DFT results

compound; case; theory; magnetic moment within the Al's atomic spheres (at 51.96 fs) [μB]; magnetic moment within the Al's atomic spheres (at 60.12 fs) [μB]; magnetic moment within the Al's atomic spheres (at 70.64 fs) [μB]; magnetic moment within the Al's atomic spheres (at 80.14 fs) [μB]; magnetic moment within the Al's atomic spheres (at 92.55 fs) [μB]; magnetic moment within the Al's atomic spheres (at 106.24 fs) [μB]
bare Al(100) surface; recoil ejection of Al from the surface, kick along the outward normal to the Al atom, which has 12 Al-Al bonds to the surface and lies 2.03 Å below the highest atom, 1.27 nm² cell at 0 K, one trajectory after a recoil of 12.36 eV; r²SCAN molecular dynamics; 0.00; 0.00; 0.00; 0.00; 0.00; 0.00